Simulation summary

We ran r2SCAN meta-GGA on an In atom (bonded to 5 O; to 6 O without the defect; 2.25 Å from the defect) at an O vacancy (charge +2; the missing O was bonded to 2 In and 1 Ga; nearest metals Ga at 2.1 Å, In at 2.2 Å, In at 2.3 Å, In at 3.2 Å and Zn at 3.3 Å) in amorphous In-Ga-Zn oxide (In:Ga:Zn = 3:1:1) (remark: not checked against measurements; a learned potential made the glass; includes a lasting rearrangement of the glass; without the cell's charged background, about 0.2 eV higher per unit of positive charge; with the core hole its sign may differ) and found that its ΔEB(In 1s, initial state) with respect to the pristine-film In average is -0.03 eV and its initial-state ΔBE(In 1s) vs. the same atom without the defect is 0.30 eV.